Computed values

AuInSe2 (space group I-42m, no. 121), 300 K by r2SCAN+rVV10 => 3rd-order/2nd-order force ratio in percent for thermal displacements with classical statistics 21, 4ph percentage of the scattering rate of heat-carrying modes 13, percent of lattice heat conduction due to interband phonon tunneling 6
La2Ag2O2TeSe (space group P4mm, no. 99) by r2SCAN => largest ωLO among the polar modes 510 cm⁻¹
Hf2Ag (space group I4/mmm, no. 139) by r2SCAN => superconducting critical temperature Tc at μ* = 0.10 0.00 K, superconducting critical temperature Tc at μ* = 0.16 0.00 K
Cs2MnS2 (space group Ibam, no. 72) by r2SCAN+rVV10 => enthalpy of formation -1.37 eV atom⁻¹